Simulation summary

At the DFT-r2SCAN level, Zn2Pd4TiHf (P4/mmm, tetragonal) shows a Hf 5d partial density of states at the Fermi level per eV per Hf atom of 0.81, a Ti 3d partial density of states at the Fermi level per eV per Ti atom of 1.59, a Pd 4d partial density of states at the Fermi level per eV per Pd atom of 0.26 and a Zn 3d partial density of states at the Fermi level per eV per Zn atom of 0.007. According to DFT-r2SCAN, Sr3Se2O6I2 (C2, monoclinic) has an effective mass of electrons of 2.70 m_e. According to DFT-r2SCAN, SrCO3 (C2/m) has an average Sr Bader charge of 1.70 e, an average C Bader charge of 2.35 e and an average O Bader charge of -1.35 e. At the DFT-r2SCAN level, Ni9Fe2W (P4/mmm, tetragonal) shows a max. atomic-sphere spin moment ms of 3.25 μB. At the DFT-HSE06 level, Ag2Ta2O7 (Fd-3m) shows a theoretical Eg (one spin channel) of 4.34 eV. At the r²SCAN+rVV10 level, CdHgRb2Cl6 (I4/m, tetragonal) shows a Cl 3p electron count per atom (filled states) of 5.7 and an occupied Cl 3p band center relative to the valence band maximum of -1.63 eV. According to DFT-r2SCAN, Ce2Pd3Ge5 (Ibam) has an average Ce Bader charge of 1.54 e, an average Pd Bader charge of -0.72 e and an average Ge Bader charge of -0.18 e. According to DFT-r2SCAN, CdC2O4 (P21/c) has an energy separation between the two highest valence bands of 0.00 eV.